r2SCAN+rVV10 gives the reaction Sn (adatom) + Ge (top layer) → Sn (top layer) + Ge (adatom) (incorporation of an adatom) on clean Si(001)-2×1, with its top layer of Ge (2.36 nm² cell) an average bond length between the Sn adatom and the host atoms of 2.74 Å and a mean Sn-host bond distance (Sn in the surface layer) of 2.70 Å.
r2SCAN+rVV10 predicts that a neutral Sn atom on Si's site in H-saturated 4H-SiC(0001) (0.98 nm² cell) has an average Sn-host bond distance d_avg (surface atomic layer) of 2.80 Å, an avg. Sn-host bond length (Sn in atomic layer 3) of 2.11 Å and a mean length of the Sn atom's bonds to the host (in the fifth atomic layer) of 2.09 Å.
r2SCAN+rVV10 gives a neutral Sn atom on Si's site in Si(001)-(2×1):H at an in-plane strain of +3.0% (2.51 nm² cell) an average Sn-host bond distance d_avg (surface atomic layer) of 2.61 Å, a mean Sn–host bond length with Sn one atomic layer below the topmost layer of 2.59 Å, a mean length of the Sn atom's bonds to the host (in the third atomic layer (between the dimer rows)) of 2.59 Å, a mean length of the Sn atom's bonds to the host (in the third atomic layer (under a dimer row)) of 2.56 Å, a mean length of the Sn atom's bonds to the host (in the fourth atomic layer (between the dimer rows)) of 2.58 Å and a mean length of the Sn atom's bonds to the host (in the fourth atomic layer (under a dimer row)) of 2.54 Å.